First-principles data

[vdW-DF3-opt1] trigonal MgHg₂Zn₃Te₆ (space group No. 156) (remark: doubtful: the gap is so narrow that the bands may be inverted): hole effective mass (harmonic mean over directions) = 0.092 mₑ
[r2SCAN] tetragonal Cu₂Se (space group No. 96): lowest zone-center optical phonon frequency (negative if imaginary) = 44.45 1/cm
[GLLB-SC] monoclinic Zn₂HgAsI₃ (space group No. 6), +0.8% biaxial strain in the (010) plane: calculated lowest direct band-gap energy E_dir = 1.358 eV
[r²SCAN+D3(BJ)] orthorhombic K₂TaNbO₆ (space group No. 44): largest normal-mode wavenumber at the simulation cell's Brillouin-zone center = 924.1 1/cm
[HSE06] tetragonal Zr₃TiTa₄Si₄ (space group No. 107): enthalpy of formation = -0.7 eV/atom
[PBEsol] tetragonal TiSiO₄ (space group No. 119): incompressibility = 218 GPa
[revPBE0] rhombohedral Sn₄SSeTe₂ (space group No. 160), +3.6% biaxial strain in the (11-20) plane, other dimensions held: ⟨σ∥⟩ (tension positive) = 1.808 GPa
[LAK] trigonal RbInGeBr₆ (space group No. 149) (remark: doubtful: it relaxed to a cell whose proportions differ from the given one's by over 8%): me* = 0.69 mₑ